{"formula": "gaseous RhI2", "case": "name: rhodium diiodide", "xc": "ωB97X-D3(BJ)", "remark": "a ground state's spin is unsure", "q_Hirshfeld(Rh) [e]": 0.36, "Hirshfeld charge on each I atom [e]": -0.18, "Hirshfeld ρ_s(Rh)": 2.31, "Hirshfeld ρ_s per I atom": 0.34}
{"formula": "elemental silicon (Si)", "case": "Ag on a lattice site, charge 0, spin 1/2, about Cs symmetry, nucleus: Si with 3 Si at 2.32 to 2.35 Å and 1 Ag at 2.48 Å, 3.97 Å from the atom with the most spin", "xc": "DD-PBE0 on HSE06 geometries", "remark": "not the lowest state that a search found; not HSE06's ground state; may be spin-contaminated; sensitive to the k-mesh", "local spin population from Voronoi analysis [electrons]": -0.237}
{"formula": "4H-carborundum", "case": "substitutional Co impurity at the C site, 4H polytype, C k site, charge state -1, off-site Co resembling an interstitial-vacancy pair, free-carrier scattering neglected, defect concentration 1×10²⁰ cm⁻³, directionally averaged", "xc": "r²SCAN + T-matrix and Boltzmann transport", "remark": "this method missed its lab check on dopants that give free carriers; the defect's scattering is probably a little low", "LTC at room temperature with a 20 nm boundary MFP [W m⁻¹ K⁻¹]": 21.0, "LTC at room temperature with a 100 nm boundary MFP [W m⁻¹ K⁻¹]": 38.6, "LTC at room temperature with a 1000 nm boundary MFP [W m⁻¹ K⁻¹]": 64.2}
{"formula": "gas-phase dissociation Ge(NMe2)4 → Ge(NMe2)3 + NMe2", "xc": "ωB97M-V//ωB97X-D3(BJ)", "remark": "not checked against measurements", "BDE(0 K) [eV]": 3.13}
{"formula": "gas-phase reaction NbF4(NHtBu) → NbF4 + NHtBu", "xc": "a collision-limit estimate on ωB97M(2)//PBE0-D3(BJ)", "remark": "not checked against measurements", "upper bound on log10(k∞/s⁻¹) at 200 °C": -16.7, "upper bound on log10(k∞/s⁻¹) at 300 °C": -10.2, "upper bound on log10(k∞/s⁻¹) at 400 °C": -5.7}
{"formula": "gas-phase fragmentation of PH2(CF3)⁺ to H⁺ and neutral PH(CF3)", "xc": "ωB97M-V//ωB97X-D3(BJ)", "remark": "not checked against measurements", "energy change on dissociation at 0 K [eV]": 6.71}
{"formula": "zinc blende ZnO with In on 4.17% of the cation sites and compensating vacancies on 2.08% of the cation sites", "case": "stress-free, one quasi-random Zn45In2O48 cell", "xc": "HSE06 on r²SCAN+rVV10 geometries", "remark": "not checked against measurements", "relative energy (wurtzite phase = 0) [meV per formula unit]": 23.4}
{"formula": "wurtzite-phase AlN (0001) layer between two grounded Ti-terminated TiN (111) contacts", "case": "single-domain film of 16 cation layers, sharp interfaces, rocksalt TiN electrodes strained to the film lattice", "xc": "r²SCAN+rVV10", "remark": "this method missed its lab check; sensitive to spin; includes any change in the interface's bonding", "change in electron barrier height on polarisation reversal (pointing away from the electrode minus towards it) [eV]": -0.38, "Δφ_Bn on switching P from pointing toward the electrode to pointing away from it, scaled to the thick-film limit [eV]": -0.38, "effective interfacial screening length [angstrom]": -0.012}
{"formula": "intermediate in the aqueous cleavage of the Si-O bond of Si(CH(CH3)2)(OH)2-OSiH3 (a cluster model of a low-k film or a silane's monolayer) by F⁻", "case": "3 further explicit waters, etchant at 1 mol/L, associative path; at this point: adduct", "xc": "ωB97M-V/SMD//B3LYP-D4", "Wiberg bond order between the central Si and the leaving O": 0.55, "IAO partial charge of the central Si [e]": 1.78, "leaving-oxygen IAO charge [e]": -1.04, "new-bond Si–F Wiberg index": 0.41}
{"formula": "shorted metal-ferroelectric-metal structure of Pca2_1 Hf0.5Zr0.5O2(001) with Ta-terminated TaN(111) as top and bottom electrodes", "case": "8 cation planes thick, ordered alloy, rock-salt TaN strained to fit the film, abrupt single-domain model, polarization counted from cubic fluorite, polarized from bottom to top, with one O moved from the film's outermost layer into the electrode at the top interface, one per 79 Å², neutral cell, planes counted from the interface that the polarization points away from", "xc": "r²SCAN+rVV10", "remark": "not checked against measurements; an electrode reconstructed; the vacancy moved or changed its form; the defect is spread over several sites", "PDOS of cation plane 7 at the Fermi level [per eV per cation]": 0.0063, "PDOS of cation plane 8 at the Fermi level [per eV per cation]": 0.12}
{"formula": "AlMe2(OiPr) adsorbed on bare rutile SnO2(110)", "case": "molecular adsorption, coverage 0.78 nm⁻²", "xc": "r²SCAN+rVV10", "remark": "not checked against measurements; the gap nearly closes, so it's sensitive to the cell and method; depends on the slab's thickness; counts from the monomer, though the vapour can be largely dimers; at best metastable, as a reacted form is lower in r2SCAN+rVV10", "E_ad (negative values indicate attraction to the surface) [eV]": -3.59}
{"formula": "aminated monoclinic HfO2(001) surface carrying 3.8 μ-NH2 and 3.8 μ-OH groups per nm²", "case": "etch step *Hf + *NH2 + HI(g) → *Hf-I + NH3(g) (HI turning NH2 into NH3), surface unit cell of 1.06 nm²", "xc": "HSE06-D3(BJ)//r²SCAN+rVV10", "remark": "not checked against measurements; a better way to the gas may need less; no saddle was found; the surface is metastable, as it has a lower form", "overall barrier including desorption (largest rise from any state to a later one) [eV]": 1.18}
{"formula": "Br atom transfer from adsorbed AlH2Br to the Al-terminated Al3Ti(110) surface, leaving AlH2*", "xc": "harmonic transition-state theory on RPBE//rev-vdW-DF2", "log10 k_f(200 °C) in s⁻¹": 10.0, "log10 k_f(300 °C) in s⁻¹": 10.5, "log10 k_f(400 °C) in s⁻¹": 10.9, "log10 k_b (s⁻¹ per site, unit coverages) at 300 °C": 12.1, "log10 of the probability of reaction per surface impingement from the gas at 300 °C": 0.0}
{"formula": "the gas-phase reaction [NbH5]2 → 2 NbH5", "xc": "a collision-limit estimate on r²SCAN-D4//PBE0-D3(BJ)", "remark": "not checked against measurements", "upper bound on log10(k∞/s⁻¹) at 200 °C": -13.2, "upper bound on log10(k∞/s⁻¹) at 300 °C": -7.6, "upper bound on log10(k∞/s⁻¹) at 400 °C": -3.7}
{"formula": "a-SiO2 slab with 4.1 surface OH per nm²", "case": "reaction [C2H3O2]* + HfCp2Me2 → Me* + [C2H3O2]Hf(C5H5)2Me (HfCp2Me2 = bis(cyclopentadienyl)dimethylhafnium) at a full inhibitor layer of acetic acid (bound by AcOH + OH* → C2H3O2* + H2O; 3.4 per nm²), 1.45 nm² supercell, gas pressure 10 Pa", "xc": "transition-state theory on ωB97M-V//r²SCAN+rVV10", "remark": "not checked against measurements; one patch of a glass that a learned potential made; the separated products may be too high; the slab has a lower form; with estimated vibrations", "E_A (Arrhenius) for volatile product desorption at 250 °C [eV]": 0.79, "log10 of the desorption rate constant of the gaseous product in s⁻¹ at 250 °C": 11.4}
{"formula": "CHC(ads) on RuSi(110) (CsCl structure type), mixed Ru–Si termination", "case": "0.97 nm² surface supercell", "xc": "rev-vdW-DF2", "remark": "the surface itself rearranges", "electron work function at a surface coverage of 11.3 nm⁻² [eV]": 3.61, "average Bader charge per adsorbate at a coverage of 11.3 nm⁻² [e]": -0.83}
{"formula": "gas-phase reaction Sb(NEt2)3 → SbH(NEt2)2 + EtN=CHMe", "xc": "PBE0-D3(BJ)", "imaginary frequency of the transition state (absolute value) [cm⁻¹]": 530, "d(C-H) of the breaking bond in the transition state [angstrom]": 1.933, "d(Sb-N) of the breaking bond in the transition state [angstrom]": 2.368, "Sb-H distance of the forming bond at the TS [angstrom]": 1.998}
{"formula": "wurtzite AlN co-doped with 12.5% Mg and 12.5% Zr on the cation sublattice, with the dopants restricted to every other basal plane", "case": "no external stress, supercell composition Al36Mg6Zr6N48, one polar domain", "xc": "GGA-PBEsol", "remark": "the same calculation in r2SCAN+rVV10 missed its lab check", "piezoelectric tensor component d33 [pm/V]": 11.0, "piezoelectric tensor component d31 [pm/V]": -4.4, "piezoelectric tensor component d15 [pm/V]": -4.5, "thin-film piezoelectric coefficient d33,f along c, substrate-clamped [pm/V]": 7.17}
{"formula": "amorphous InGaZnO4 with a low mass density of 4.75 g cm⁻³", "case": "O atom (neighbours Zn at 1.83 Å (which has 3 O), Zn at 1.94 Å (4 O), In at 2.03 Å (5 O)), melt-quench model no. 2, without defects, 1 eV smearing, energy calibration from the experimental ZnO peak position", "xc": "LAK with a full core hole on r²SCAN geometries", "remark": "such values missed their lab check; a learned potential made the glass", "O K-edge XANES onset energy at σ = 0.25 Mb [eV]": 531.16, "normalized first moment of the O K-edge XAS spectrum over 528–548 eV [eV]": 538.44, "O K-edge XAS peak position (1st of 2 peaks) [eV]": 533.6, "O K-edge photoabsorption peak location (no. 2 of 2) [eV]": 537.0}
{"formula": "reaction 3 Rh(C2H4)2Cp(g) + 8 SiH3Cl(g) → Rh3Si4(s) + 3 CpH(g) + 4 SiCl2(g) + 6 C2H4(g) + 21/2 H2(g)", "xc": "optB88-vdW//rev-vdW-DF2", "remark": "this method missed its lab check, putting depositions too far uphill", "reaction energy (electronic) [eV]": 1.00, "Gibbs free energy of reaction at 200 °C and 1 bar partial pressure of each gas [eV]": -7.53, "Gibbs free energy of reaction at 300 °C and 1 bar partial pressure of each gas [eV]": -9.17, "Gibbs free energy of reaction at 400 °C and 1 bar partial pressure of each gas [eV]": -10.79}
{"formula": "gas-phase dissociative ionization e⁻ + SiEt(OMe) → Si(OMe)⁺ + C2H5 + 2 e⁻", "xc": "B2GP-PLYP-D3(BJ)//ωB97X-D3(BJ)", "remark": "not checked against measurements", "E_th (thermochemical, 0 K) [eV]": 9.02}
{"formula": "amorphous InGaO_x (In/Ga = 1/1)", "case": "O atom (bonded to 1 In and 2 Ga; 3.98 Å from the defect) at interstitial H (charge -1; as a hydroxyl; nearest metals Ga at 2.4 Å, Ga at 2.5 Å, Ga at 2.5 Å, Ga at 2.8 Å and In at 2.9 Å)", "xc": "r²SCAN", "remark": "such values missed their lab check; a learned potential made the glass; it may ionize in a larger cell; metals trap two of the electrons, and in HSE06 such forms are almost never as stable as charge +1; includes a lasting rearrangement of the glass", "¹⁷O C_Q [MHz]": 2.92, "quadrupolar asymmetry parameter η_Q": 0.45}
{"formula": "rhombohedral LaAlO3", "sg": "R-3c", "case": "interstitial Ti", "xc": "DD-RSH-CAM", "remark": "a lower state may be missing; the guest may have taken a host atom's site; less sure for a partly filled d or f shell; r2SCAN misplaces the host's 4f levels; the host's gap may be too wide; this method missed its lab check", "(2+/4+) defect level above the top of the valence band [eV]": 3.88, "(2+/4+) defect level below the bottom of the conduction band [eV]": 2.50}
{"formula": "freestanding corundum-type Al2O3 (α phase, R-3c) nanosheet with (01-12) faces and a thickness of 8 cation layers", "case": "O exchanged for NH on both surfaces at 1 per 24 Å² each, indexed to lattice parameters 4.8, 4.8 and 13.0 Å", "xc": "r²SCAN+rVV10", "remark": "not checked against measurements", "⟨d_M–NH⟩ for surface μ_3-NH [angstrom]": 1.93, "mean Bader charge q_B of surface NH species shared by 3 metal centres [e]": -1.57, "⟨M–O⟩ bond length of 3-coordinated surface O atoms [angstrom]": 1.84, "average Bader charge of surface O_3c [e]": -1.66, "⟨M–O⟩ bond length of 4-coordinated surface O atoms [angstrom]": 1.92, "average Bader charge of surface O_4c [e]": -1.69}
{"formula": "Lu+Nb co-substituted ZrO2 with the tetragonal P42/nmc structure (cation-site fractions: 6.25% Lu, 6.25% Nb)", "case": "zero pressure, one Zr28Lu2Nb2O64 SQS", "xc": "r²SCAN+rVV10", "effective CN of Lu": 7.6, "average bond distance of Lu to its bonded neighbors [angstrom]": 2.275, "effective CN of Zr": 6.7, "average bond distance of Zr to its bonded neighbors [angstrom]": 2.153, "effective CN of Nb": 4.4, "average bond distance of Nb to its bonded neighbors [angstrom]": 1.929}
{"formula": "Hf4NiP", "sg": "P4/mcc", "case": "r2SCAN structure", "xc": "LAK + Boltzmann transport with a constant mean free path", "remark": "not checked against measurements", "orbital contribution to the transverse MR ratio (3-axis avg., B·λ = 100 T·nm) [%]": 4.3, "orbital contribution to the transverse MR ratio (3-axis avg., B·λ = 1000 T·nm) [%]": 100, "orbital Δρ/ρ (B ∥ I, three-axis average, Bℓ = 100 T nm) [%]": 1.7, "orbital Δρ/ρ (B ∥ I, three-axis average, Bℓ = 1000 T nm) [%]": 29}
{"formula": "silver adatom on ruthenium (0001)", "xc": "RPBE", "remark": "the same calculation in r2SCAN+rVV10 missed its lab check on barriers", "ΔE_hop, easy direction [eV]": 0.055}
{"formula": "reaction Rh(acac)3* → Rh(CH3C(O)CHC(CH2)O)(acac)2* + H* on Rh(111) precovered with 5.1 O per nm²", "case": "1.57 nm² cell, acac: acetylacetonate", "xc": "harmonic transition-state theory on RPBE//rev-vdW-DF2", "remark": "may be too fast, as any rise to the separated fragments isn't counted; the reactant is unbound in this method, so this means little", "log10 k_f(200 °C) in s⁻¹": 9.2, "log10 k_f(300 °C) in s⁻¹": 9.8, "log10 k_f(400 °C) in s⁻¹": 10.3}
{"formula": "the gas-phase abstraction ZnCl2 + CH3 → ZnCl + CH3Cl", "xc": "ωB97X-D3(BJ)", "ΔS of reaction at 1 bar and 298 K [J/(mol K)]": 8.8, "ΔZPE_rxn [kJ mol⁻¹]": 17.7}
{"formula": "monolayer of MoS2, then modified (added O: 5.7 per nm²)", "case": "recoil ejection of MoO6S from the surface, MoO6S launched as a whole with 2.389 eV along the outward normal, its Mo having 1 bond to surface O and lying 2.66 Å below the outermost atom, 1.40 nm² surface cell, T = 0 K, single trajectory", "xc": "r²SCAN molecular dynamics", "remark": "may be off, as the trajectory didn't conserve energy well", "maximum substrate atom displacement at the moment of MoO6S escape [angstrom]": 0.20}
{"formula": "freestanding Hf0.5Zr0.5O2 membrane with (111) faces and 5 cation layers, derived from the monoclinic P21/c polymorph", "case": "3 H2O adsorbed on each side of the slab per 49 Å² cell, alternating Hf and Zr cation planes", "xc": "r²SCAN+rVV10", "remark": "not checked against measurements; sensitive to the arrangement of H; the k-mesh can miss a band edge", "ionization energy of the surface with the higher vacuum level [eV]": 6.75, "surface ionization potential on the side where the vacuum level lies lower [eV]": 6.70, "depth of the conduction band minimum below the higher of the two surface vacuum levels [eV]": 2.33, "EA (lower-vacuum-level face) [eV]": 2.29, "theoretical band gap (counting any surface states) [eV]": 4.42}
{"formula": "CH3NC(CH3)NCH on Ni(111)", "xc": "RPBE//rev-vdW-DF2", "remark": "the same calculation in rev-vdW-DF2 missed its lab check", "E_f [CH4(g)/NH3(g)/H2(g) reference] [eV]": 6.19}